First-principles data

We ran DFT (PBEsol) on Pb incorporated on the Sn sublattice (site 1 of 2) in Ni<sub>2</sub>CuSn [Amm2] (1-in-8 replacement) (remark: doubtful: it includes the strain energy of another functional's geometry) and found that its substitution energy is 1.3 eV. We ran DFT (PBE) on a neutral Al interstitial in Al3P2As [C222] (24-atom cell, from the pure elements) (remark: doubtful: it includes the strain energy of another functional's geometry) and found that its defect formation energy is 3.5 eV.